Calculated properties

| Formula | Symmetry | Functional | Bulk modulus [GPa] |
|---|---|---|---|
| Sr4CaMgAl4N8 | #5 | r2SCAN | 108 |
| KAlO(TeO3) | #36 | r2SCAN | 31 |
| Zn2ZrON2 | P63mc | r2SCAN | 144 |
| Sc3Te3Se | #214 | r2SCAN+rVV10 | 53 |
| BaTa2O6 | #193 | r2SCAN | 97 |
| K5As4 | #1 | r2SCAN+rVV10 | 13 |
| SnF2·H2O | #8 | r2SCAN+rVV10 | 22 |
| Nd2Ir2O7 | #44 | r2SCAN | 183 |